| Crystal | Space group | System | Functional | Remark | Result |
|---|---|---|---|---|---|
| amorphous InGaZnO4 (cooled at 3 K/ps) | - | In atom (with a share of the trapped electrons; neighbours O at 2.06, 2.11, 2.14 and 2.25 Å; nearest metal Ga at 2.77 Å; 1.98 Å from the defect) at an O vacancy (charge 0; the missing O was bonded to 2 In, 1 Ga and 1 Zn; nearest metals Ga at 1.5 Å, Zn at 1.8 Å, In at 2.0 Å, In at 2.5 Å and Zn at 3.3 Å) | LAK on r2SCAN geometries | such values missed their lab check, which had only other elements; a learned potential made the glass | ¹¹⁵In nuclear quadrupole coupling constant (C_Q) 128 MHz; asymmetry parameter η of the electric field gradient tensor 0.53 |
| alpha-quartz silica | - | (C_O + H_i) complex, charge state +1 | DFT-r2SCAN | such values missed their lab check | initial-state ΔE_B(O 1s), defective minus perfect crystal, for a single atom 2.7 Å from the defect centre (lower signed value of 2 site types there) 1.04 eV; O 1s BE shift vs. defect-free bulk in the initial-state approximation (single atom 2.7 Å from the defect centre, higher-valued of 2 environments at this distance) 1.50 eV; initial-state ΔE_B(O 1s), defective minus perfect crystal, for a single atom 2.8 Å from the defect centre (lower signed value of 2 site types there) 0.90 eV; O 1s BE shift vs. defect-free bulk in the initial-state approximation (single atom 2.8 Å from the defect centre, higher-valued of 2 environments at this distance) 1.43 eV; defect-induced change in the 1s binding energy of one oxygen atom 2.9 Å from the center of the defect (initial-state model, relative to the perfect crystal) 0.90 eV; mean O 1s BE shift vs. defect-free bulk in the initial-state approximation (2 atoms 3.0 Å from the defect centre, lower-valued of 2 groups at this distance) 0.94 eV |
| gaseous HfCp2Br2⁺ | - | doublet, cation of: dibromobis(cyclopentadienyl)hafnium | ωB97X-D3(BJ) | - | Hirshfeld partial charge on hafnium 0.47 e; least positive Hirshfeld charge on one cyclopentadienyl ligand 0.35 e; most positive Hirshfeld charge on one cyclopentadienyl ligand 0.41 e; partial charge per Br atom (Hirshfeld) -0.12 e; Hf Hirshfeld spin population 0.00; lowest Hirshfeld spin population on one cyclopentadienyl ligand 0.36 |
| Ni4ZrP2 | P42/mnm | cell and coordinates from the r²SCAN meta-GGA | DFT-PBEsol | - | average Fermi velocity 2.54 ×10⁵ m/s |
| one K atom on free-standing monolayer 1H-MoSe2 with one Mo vacancy | - | where it lands | r2SCAN+rVV10 | this method missed its lab check | vertical distance from the sheet midplane 4.11 angstrom |
| Ru–F bond scission in RuF* to give Ru* and F* on Si-modified Ru(0001) (15.7 Si adatoms per nm²) | - | 1.02 nm² of surface per periodic cell | optB88-vdW//rev-vdW-DF2 | this method puts whole depositions too far uphill; the layer is metastable | reaction energy with each species adsorbed separately -0.07 eV |
| one nitrogen atom introduced into the amorphous TaN structure | - | in one cell, at the most stable site, with nearby atoms Ta 2.05, Ta 2.07, Ta 2.16, Ta 2.22, Ta 2.34 Å away | DFT-r2SCAN | a most stable site has a host atom moved to another place, and a lower one may have been missed; a learned potential made the glass | ν_min of the three N modes (host fixed) 495 cm⁻¹; second-highest of the three vibrational frequencies of N in the frozen host 540 cm⁻¹; N vibrational frequency (frozen host, highest of three modes) 603 cm⁻¹ |
| dissociation of aqueous [Cu(OH)3(H2O)] into H⁺ and [Cu(OH)4]⁻ | - | - | ωB97M-V/C-PCM//B3LYP-D4 with no outer waters and a literature proton hydration energy | the same calculation in ωB97M-V/SMD missed its lab check | pKa (25 °C) 2.4 |
| indium gallium oxide (amorphous, 3 In per 1 Ga) | - | Ga atom (bonded to 4 O at 1.81 to 1.88 Å), no defects, quench #2 | HSE06 on r2SCAN geometries | such values missed their lab check; a learned potential made the glass | gallium-71 quadrupolar coupling C_Q 18.8 MHz |
| ligand redistribution TiF4(g) + BCl3(g) → TiClF3(g) + BCl2F(g) | - | - | r2SCAN-D4//ωB97X-D3(BJ) | not checked against measurements; part of the path wasn't followed, so the barrier may be higher | activation enthalpy ΔH‡ at 298 K relative to separated reactants (singlet pathway) 13.6 kJ mol⁻¹ |
| Ti adatom layer on the Si-terminated (111) face of C54-type TiSi2 | - | 1.36 nm² of surface per periodic cell | r2SCAN+rVV10//rev-vdW-DF2 | not checked against measurements; lies above a mixture of thinner and denser layers in rev-vdW-DF2; the program warned about an electronic state | average formation energy per adsorbate at a coverage of 4.4 nm⁻², relative to bulk Ti -0.28 eV |
| amorphous mixed oxide of indium, gallium and zinc in the atomic proportions 2:2:1 | - | O atom (bonded to 2 Ga and 1 Zn at 1.86 to 1.97 Å), no defects, quench #6 | r2SCAN with semicore states | such values missed their lab check; a learned potential made the glass | oxygen-17 quadrupolar coupling C_Q 5.20 MHz |